| Formula | Symmetry | Theory | Result |
|---|---|---|---|
| AlZn3Ta2 | P63/mmc | r2SCAN meta-GGA | N(EF) with SOC 0.41 per eV per atom; E_coh with spin-orbit coupling 4.10 eV per atom |
| W4TaSi10 | I4/mmm | r2SCAN meta-GGA | N(EF) with SOC 0.14 per eV per atom; E_coh with spin-orbit coupling 5.93 eV per atom |
| AlGaAu2Ca | P4/nmm | r2SCAN meta-GGA | N(EF) with SOC 0.38 per eV per atom |
| PtBa4SBr2 | P2/m | r2SCAN+rVV10 | N(EF) with SOC 0.41 per eV per atom |
| Sc3CSbN | P-3m1 | r2SCAN meta-GGA | N(EF) with SOC 0.23 per eV per atom |
| HfMnRh6 | P4/mmm | r2SCAN meta-GGA | N(EF) with SOC 0.88 per eV per atom; E_coh with spin-orbit coupling 5.58 eV per atom |
| Ir3Hf2Mg | P4/mmm | r2SCAN meta-GGA | N(EF) with SOC 0.37 per eV per atom; E_coh with spin-orbit coupling 6.37 eV per atom |
| AlAuTi2 | P4/mmm | r2SCAN meta-GGA | N(EF) with SOC 0.56 per eV per atom |
| Sr2Au4Zn3Si | P-4m2 | r2SCAN meta-GGA | N(EF) with SOC 0.31 per eV per atom |
| Au4Pd3Mg2 | C2/m | r2SCAN meta-GGA | N(EF) with SOC 0.31 per eV per atom |
| SnAl2Ag9 | P4/mmm | r2SCAN meta-GGA | N(EF) with SOC 0.30 per eV per atom |
| Sn3IrBa | I4mm | r2SCAN meta-GGA | N(EF) with SOC 0.38 per eV per atom |
| Cr2InTl3Cl9 | P-3m1 | r2SCAN+U+rVV10 | N(EF) with SOC 0.09 per eV per atom |
| Ir7Ru3Fe2 | Fmmm | r2SCAN meta-GGA | N(EF) with SOC 0.82 per eV per atom; E_coh with spin-orbit coupling 6.08 eV per atom |
| Ba4MgIr3O12 | R-3m | r2SCAN meta-GGA | N(EF) with SOC 0.54 per eV per atom |
| Bi2InPd3 | Cmcm | r2SCAN meta-GGA | N(EF) with SOC 0.45 per eV per atom |
| TaSe2 | P-1 | r2SCAN+rVV10 | N(EF) with SOC 0.29 per eV per atom |
| SnCu3Se3S | Cm | r2SCAN meta-GGA | N(EF) with SOC 0.48 per eV per atom |
| PdRu2Hf3 | P4/mmm | r2SCAN meta-GGA | N(EF) with SOC 0.60 per eV per atom |
| Pd2Mn3Te8 | C2/m | r2SCAN+rVV10 | N(EF) with SOC 0.50 per eV per atom |
| MoTa3Ca3N8 | R-3m | r2SCAN meta-GGA | N(EF) with SOC 0.24 per eV per atom |
| IrCuGa3 | C2/m | r2SCAN meta-GGA | N(EF) with SOC 0.24 per eV per atom |
| SnAl3Zn4La2 | P-4m2 | r2SCAN meta-GGA | N(EF) with SOC 0.29 per eV per atom |
| IrScB4 | Pbam | r2SCAN meta-GGA | N(EF) with SOC 0.22 per eV per atom; E_coh with spin-orbit coupling 6.49 eV per atom |